Calculated properties

When a substitutional Pb impurity at the Ag site in Ca₂AgAl₇ in P4mm, no. 99 (1 in every 4 substituted) is calculated with DFT-LDA, the density of states within about 0.4 eV of the Fermi level is 0.289 states/eV per atom. When a neutral N vacancy in Ta4Ga2N in Pbam (28-atom cell) is calculated with r2SCAN meta-GGA, the density of states within about 0.4 eV of the Fermi level is 0.462 states/eV per atom. We ran MS1 on ZrNb2V3Ir2 in C2 and found that its density of states within about 0.4 eV of the Fermi level is 0.750 states/eV per atom. We ran HSE06 hybrid DFT on Pd substituting for As in Cu3AsS4 in P-43m (1 in 4) and found that its density of states within about 0.4 eV of the Fermi level is 0.224 states/eV per atom. We ran r2SCAN meta-GGA on a substitutional Ti impurity at the Mo site (site 2 of 3) in NbVMo₆ in P4/mmm, no. 123 (1 in every 24 substituted) and found that its density of states within about 0.4 eV of the Fermi level is 0.565 states/eV per atom. We ran r2SCAN meta-GGA on neutral interstitial Ca in Ba₂CaAu in P4/mmm, no. 123 (32-atom simulation cell) and found that its density of states within about 0.4 eV of the Fermi level is 0.977 states/eV per atom. When neutral antisite Zn on the Ge sublattice in CaZnGe in P6₃/mmc, no. 194 (24-atom simulation cell) is calculated with DFT-LDA, the density of states within about 0.4 eV of the Fermi level is 0.292 states/eV per atom. We ran DFT (PBEsol) on a neutral Sr vacancy (5-fold site) in Sr₅Al₆ in P6̄m2, no. 187 (33-atom simulation cell) and found that its density of states within about 0.4 eV of the Fermi level is 0.668 states/eV per atom.